DFT results

Compound; System; Method; Remark; Result
a-In–Ga–Zn–O with cation ratio In:Ga:Zn = 4:2:3; "O atom (bonded to 1 In and 2 Ga; 2.87 Å from the defect) at an O vacancy (charge 0; the missing O was bonded to 1 In, 1 Ga and 2 Zn; nearest metals Ga at 1.7 Å, Zn at 1.9 Å, Zn at 2.0 Å, In at 2.9 Å and Ga at 3.2 Å)"; HSE06 on r2SCAN geometries; "such values missed their lab check; a learned potential made the glass"; quadrupole coupling C_Q of ¹⁷O 5.17 MHz
amorphous InGaZnO4; "O atom (bonded to 1 In, 1 Ga and 1 Zn; 3.53 Å from the defect) at an O vacancy (charge 0; the missing O was bonded to 1 Ga and 2 Zn; nearest metals Zn at 1.8 Å, Zn at 2.4 Å, Ga at 3.5 Å, Zn at 3.6 Å and Zn at 3.6 Å)"; LAK on r2SCAN geometries; "such values missed their lab check; a learned potential made the glass; it may ionize in a larger cell; includes a lasting rearrangement of the glass"; quadrupole coupling C_Q of ¹⁷O 4.61 MHz
a-In–Ga–Zn–O with cation ratio In:Ga:Zn = 10:1:1; "O atom (bonded to 4 In; 3.29 Å from the defect) at an O vacancy holding one H (charge -1; as H on metal; the missing O was bonded to 3 In and 1 Zn; nearest metals In at 1.7 Å, In at 2.0 Å, In at 2.3 Å, In at 3.5 Å and In at 3.9 Å)"; HSE06 on r2SCAN geometries; "such values missed their lab check; a learned potential made the glass; it may ionize in a larger cell; metals trap two of the electrons, and in HSE06 such forms are almost never as stable as charge +1"; quadrupole coupling C_Q of ¹⁷O -2.57 MHz
amorphous In-Ga-Zn oxide (In:Ga:Zn = 2:2:1); O atom (bonded to 2 In and 1 Zn at 2.06 to 2.13 Å), defect-free, quenched sample 3; r2SCAN with semicore states; "such values missed their lab check; a learned potential made the glass"; quadrupole coupling C_Q of ¹⁷O 6.08 MHz
a-In–Ga–Zn–O with cation ratio In:Ga:Zn = 2:1:1; "O atom (bonded to 1 In, 1 Ga and 1 Zn; 3.31 Å from the defect) at an O vacancy (charge 0; the missing O was bonded to 3 In and 1 Zn; nearest metals Zn at 1.8 Å, In at 1.9 Å, In at 2.1 Å, In at 2.2 Å and In at 3.6 Å)"; r2SCAN; "such values missed their lab check; a learned potential made the glass; includes a lasting rearrangement of the glass"; "quadrupole coupling C_Q of ¹⁷O 4.43 MHz; field-gradient asymmetry η 0.62"
amorphous indium gallium oxide with an atomic In:Ga ratio of 3:1; O atom (bonded to 3 In and 1 Ga at 1.90 to 2.35 Å), pristine, quenched model 3; r2SCAN; "such values missed their lab check; a learned potential made the glass"; "quadrupole coupling C_Q of ¹⁷O -3.11 MHz; field-gradient asymmetry η 0.48"
amorphous In-Ga-Zn oxide (In:Ga:Zn = 2:1:2); "O atom (bonded to 2 In and 1 Zn; 3.39 Å from the defect) at an O vacancy (charge +2; the missing O was bonded to 3 In; nearest metals In at 2.5 Å, In at 2.5 Å, In at 2.5 Å, In at 3.3 Å and Zn at 3.4 Å)"; r2SCAN; "such values missed their lab check; a learned potential made the glass; includes a lasting rearrangement of the glass"; "quadrupole coupling C_Q of ¹⁷O -3.17 MHz; field-gradient asymmetry η 0.62"